First-principles data

Calculations on Si-site Sb (site 2 of 2) in alpha-Si₃N₄ (1 out of 12) with PBE+D3 yield a M_tot per cell of 1 Bohr magnetons and a maximum local spin moment of 0.503 Bohr magnetons.
Calculations on a neutral Ba vacancy defect in cubic ordered BaZr₀.₅Ti₀.₅O₃ (space group Fm3̄m, no. 225) (periodic cell with 30 atoms) with DFT-PBEsol yield a M_tot per cell of 1.931 Bohr magnetons and a maximum local spin moment of 0.131 Bohr magnetons.
Calculations on Al-site Zn (5-fold site) in andalusite (Al₂SiO₅) (1 out of 8) with DFT-PBE yield a M_tot per cell of 0.999 Bohr magnetons and a maximum local spin moment of 0.152 Bohr magnetons.
With PBE+D3, we obtain for a neutral Ba vacancy defect in orthorhombic BaSnO₃ (space group Cmmm, no. 65) (30-atom supercell at -1.2% (110) epitaxial strain) a M_tot per cell of 1.972 Bohr magnetons and a maximum local spin moment of 0.159 Bohr magnetons.
With DFT (r2SCAN), we obtain for Ge substituting for Ga in a sheet of InGaS2 (11.1% Ge) (remark: doubtful) a M_tot per cell of 0.500 Bohr magnetons and a maximum local spin moment of 0.079 Bohr magnetons.
Calculations on N-site C (site 4 of 4) in rhombohedral GeSi₂N₄ (space group R3m, no. 160) (1 out of 16) with DFT (r2SCAN) (remark: doubtful: two programs disagree under PBEsol) yield a M_tot per cell of 0.998 Bohr magnetons.
With hybrid DFT (HSE06), we obtain for a neutral Al-on-P antisite defect (site 2 of 2) in rhombohedral ordered AlP₀.₅Sb₀.₃₇₅As₀.₁₂₅ (space group R3m, no. 160) (periodic cell with 32 atoms) (remark: doubtful) a M_tot per cell of 0.000 Bohr magnetons.
With DFT (LDA), we obtain for a neutral Mg vacancy defect in trigonal ordered Mg₀.₅Cd₀.₅S₀.₅Se₀.₅ (space group P3m1, no. 156) (periodic cell with 36 atoms) (remark: doubtful) a M_tot per cell of 0.237 Bohr magnetons and a maximum local spin moment of 0.055 Bohr magnetons.
With r2SCAN+D3(BJ)-ATM, we obtain for K-site Sr in rhombohedral KPd₂O₃ (space group R3̄m, no. 166) (1 out of 8) a M_tot per cell of 1 Bohr magnetons and a maximum local spin moment of 0.194 Bohr magnetons.
Calculations on Pt-site Cu in trigonal Cs₂PtC₂ (space group P3̄m1, no. 164) (1 out of 6) with hybrid DFT (HSE06) (remark: doubtful) yield a M_tot per cell of 0.000 Bohr magnetons and a maximum local spin moment of 0.000 Bohr magnetons.
With DFT (LDA), we obtain for a neutral Ge vacancy defect in rutile GeO₂ (space group P4₂/mnm, no. 136) (periodic cell with 24 atoms) (remark: doubtful: the moment doesn't fit the electron count, so bands are partly filled on this k-mesh) a M_tot per cell of 3.656 Bohr magnetons and a maximum local spin moment of 0.358 Bohr magnetons.
With DFT (r2SCAN), we obtain for N-site C in 2H-AlN (1 out of 18) (remark: doubtful) a M_tot per cell of 1 Bohr magnetons.